Simulation summary

## gaseous TiBr2, name: titanium dibromide
binary-encounter-Bethe (BEB) theory on Hartree-Fock orbitals with an ωB97M-V threshold results
remark: not checked against measurements; Hartree-Fock's electronic state may differ from DFT's
peak total electron-impact ionization cross section: 11.6 Å²
electron energy at the peak of the ionization cross section: 62 eV

## gaseous Mg(NEt2)(OH), name: (diethylamido)(hydroxo)magnesium
binary-encounter-Bethe (BEB) theory on Hartree-Fock orbitals with an ωB97M-V threshold results
remark: not checked against measurements
peak total electron-impact ionization cross section: 17.5 Å²
electron energy at the peak of the ionization cross section: 75 eV